V2O(PO4) (space group I41/amd), (101) surface, ending in half a plane of V over O by r2SCAN -> mean specific surface energy 1.77 J/m^2, mean surface stress (f_xx + f_yy)/2 (tension positive) -0.5 N/m
AgMnS4Sn(110) surface (space group Imma, #74), terminated by half a layer of Ag over S by r2SCAN -> mean specific surface energy 0.45 J/m^2, mean surface stress (f_xx + f_yy)/2 (tension positive) 1.6 N/m
AgSb3Zr5(0001) surface (space group P63/mcm, #193), terminated by Zr3Sb3 over Zr2Ag and, on the other side, terminated by Zr2Ag over Zr3Sb3 by r2SCAN -> mean specific surface energy 1.43 J/m^2, mean surface stress (f_xx + f_yy)/2 (tension positive) 1.8 N/m
CdSnAsP (space group R3m), (01-12) surface, ending in half a plane of Cd over AsP and, on the other side, ending in half a plane of Cd over Sn by r2SCAN+rVV10 -> mean specific surface energy 0.82 J/m^2, mean surface stress (f_xx + f_yy)/2 (tension positive) 1.1 N/m
La3Sn7(001) surface (space group Cmmm, #65), terminated by 2 Sn (out of 5 Sn) over La3Sn2 and, on the other side, terminated by 3 Sn (out of 5 Sn) over La3Sn2 by r2SCAN -> mean specific surface energy 0.91 J/m^2, mean surface stress (f_xx + f_yy)/2 (tension positive) 0.8 N/m
AuCu4Tb(100) surface (space group F-43m, #216), terminated by half a layer of Cu over Au and, on the other side, terminated by half a layer of Cu over Tb by r2SCAN -> mean specific surface energy 1.57 J/m^2, mean surface stress (f_xx + f_yy)/2 (tension positive) 1.2 N/m
Cu2AlBS4 (space group I-4), (101) surface, ending in Cu over S and, on the other side, ending in S over B, S and Al by r2SCAN -> mean specific surface energy 0.48 J/m^2, E_CBM − E_SS (lowest unoccupied surface state) 0.23 eV, mean surface stress (f_xx + f_yy)/2 (tension positive) 0.0 N/m
Cu2Ga2STe3(11-1) surface (space group C2, #5), terminated by CuGaTeS over GaTe and, on the other side, terminated by Cu over Te by r2SCAN+rVV10 -> mean specific surface energy 0.52 J/m^2, mean surface stress (f_xx + f_yy)/2 (tension positive) 0.3 N/m
O25Ta9V(211) surface (space group I-4, #82), terminated by O over O and Ta and, on the other side, terminated by O over TaO2, TaO2, O and TaO2 by r2SCAN -> mean specific surface energy 1.38 J/m^2, mean surface stress (f_xx + f_yy)/2 (tension positive) 0.6 N/m
B2Fe4MnP(101) surface (space group I4/mcm, #140), terminated by P over Fe and, on the other side, terminated by Fe over B by r2SCAN -> mean specific surface energy 2.39 J/m^2, mean surface stress (f_xx + f_yy)/2 (tension positive) 1.9 N/m
Ag3NSeO3 (space group R3c), (10-11) surface, ending in half a plane of O over AgNO and, on the other side, ending in half a plane of O over O and Ag by r2SCAN -> mean specific surface energy 0.63 J/m^2, E_CBM − E_SS (lowest unoccupied surface state) 0.74 eV, mean surface stress (f_xx + f_yy)/2 (tension positive) 0.4 N/m
Ba6BiSe4 (space group Cmcm), (001) surface, ending in BaBi over Ba and, on the other side, ending in Ba over Se and Ba by r2SCAN+rVV10 -> mean specific surface energy 0.55 J/m^2, mean surface stress (f_xx + f_yy)/2 (tension positive) 0.0 N/m
Ti3N (space group P6322), (11-21) surface, ending in half a plane of N over 2 Ti by r2SCAN -> mean specific surface energy 2.30 J/m^2, mean surface stress (f_xx + f_yy)/2 (tension positive) 1.3 N/m
Ga3Ge2IrSc3(11-20) surface (space group P-62m, #189), terminated by Ga over 2 Sc and, on the other side, terminated by 2 Ga over IrGe2 by r2SCAN -> mean specific surface energy 1.23 J/m^2, mean surface stress (f_xx + f_yy)/2 (tension positive) 1.1 N/m
B2CNi2Th(101) surface (space group I4/mmm, #139), terminated by Ni over B and, on the other side, terminated by Th over Ni by r2SCAN -> mean specific surface energy 2.09 J/m^2, mean surface stress (f_xx + f_yy)/2 (tension positive) 0.9 N/m
PtSc2Zn(111) surface (space group Fm-3m, #225), terminated by Zn over Sc and, on the other side, terminated by Sc over Pt by r2SCAN -> mean specific surface energy 1.48 J/m^2, mean surface stress (f_xx + f_yy)/2 (tension positive) 2.2 N/m
FeIr4(101) surface (space group I4/m, #87), terminated by Fe over Ir and, on the other side, terminated by Ir over Ir, Ir and Ir by r2SCAN -> mean specific surface energy 2.87 J/m^2, mean surface stress (f_xx + f_yy)/2 (tension positive) 1.6 N/m
InPdTb(11-21) surface (space group P-62m, #189), terminated by PdIn over Tb and, on the other side, terminated by 2 Pd over 2 Tb by r2SCAN -> mean specific surface energy 1.13 J/m^2, mean surface stress (f_xx + f_yy)/2 (tension positive) 1.1 N/m
Ca3O12Ti4Y(001) surface (space group Pm, #6), terminated by 2 O over Ca, O, 2 Ti and O by r2SCAN -> mean specific surface energy 1.29 J/m^2, mean surface stress (f_xx + f_yy)/2 (tension positive) 0.4 N/m
Ba3N4O9Si6(10-10) surface (space group P3, #143), terminated by O over SiO and, on the other side, terminated by Si over N by r2SCAN -> mean specific surface energy 1.36 J/m^2, occupied surface-state energy relative to the VBM 0.69 eV, E_CBM − E_SS (lowest unoccupied surface state) 1.12 eV, mean surface stress (f_xx + f_yy)/2 (tension positive) 0.8 N/m
Nb2PtRuSn2(001) surface (space group I-42d, #122), terminated by half a layer of RuPt over Nb2Sn2 by r2SCAN -> mean specific surface energy 2.23 J/m^2, mean surface stress (f_xx + f_yy)/2 (tension positive) 1.8 N/m
CaSiZn(10-10) surface (space group P63/mmc, #194), terminated by 2 Ca over ZnSi and, on the other side, terminated by ZnSi over ZnSi by r2SCAN -> mean specific surface energy 1.37 J/m^2, mean surface stress (f_xx + f_yy)/2 (tension positive) 1.0 N/m
AuLaSn(10-12) surface (space group P63mc, #186), terminated by half a layer of Au over Sn and 2 La and, on the other side, terminated by half a layer of Au over Sn by r2SCAN -> mean specific surface energy 0.94 J/m^2, mean surface stress (f_xx + f_yy)/2 (tension positive) 0.6 N/m
B-type Dy2O3(100) surface, terminated by DyO over O and, on the other side, terminated by O over Dy by r2SCAN -> mean specific surface energy 1.35 J/m^2, occupied surface-state energy relative to the VBM 0.23 eV, E_CBM − E_SS (lowest unoccupied surface state) 0.92 eV, mean surface stress (f_xx + f_yy)/2 (tension positive) 0.9 N/m